{"compound": "low-density amorphous InGaZnO4 (4.75 g/cm³)", "system": "O atom (bonded to 1 In and 3 Zn at 1.98 to 2.07 Å), undefected host, quenched structure no. 5", "method": "LAK on r2SCAN geometries", "remark": "such values missed their lab check; a learned potential made the glass", "oxygen-17 quadrupolar coupling C_Q [MHz]": 2.77}